Calculated properties

hybrid DFT (HSE06) predicts that Zr₂Nb₂CO₃ in Cmmm has a calculated energy gap of 0.0 eV. r²SCAN0 predicts that Ba₃Sc₄O₉ in R-3 has a calculated energy gap of 6.2 eV. hybrid DFT (HSE06) predicts that TiAl3-type VPd₃ (biaxially strained by +1% in the (001) plane) has a calculated energy gap of 0.0 eV. As measured, BaSnO3 (perovskite, Pm-3m) has a band gap of 3.1 eV. evGW@r²SCAN gives BaSnO₃ in Imma a calculated energy gap of 3.2 eV. GW (G0W0 from HSE06) gives Cs₂LiAlCl₆ in Fm-3m (external pressure of 0.5 GPa) a calculated energy gap of 7.1 eV. Experimentally, Ga0.5In0.5As (alloy, F-43m) has a band gap of 0.75 eV. PBEsol+D3(BJ) gives InGaAs2 in Pmm2 a calculated energy gap of 0.0 eV. AM05 predicts that Sc₂AlN₃ in Immm has a calculated energy gap of 0.4 eV. hybrid DFT (HSE06) gives La₆Al₃Ga₂Ge in C2 a calculated energy gap of 0.0 eV. PBE0 gives CsAcSe2 in P63/mmc a calculated energy gap of 4.0 eV. r²SCAN+SOC predicts that ScNi₄Ga in Cmmm has a calculated energy gap of 0.0 eV. HSEsol predicts that CdPbAs₂ in P-4m2 has a calculated energy gap of 0.0 eV. evGW0@r²SCAN gives ordered Sn₀.₁₂₅Si₀.₈₇₅ in Cm (biaxially strained by -1.6% in the (001) plane) a calculated energy gap of 0.7 eV.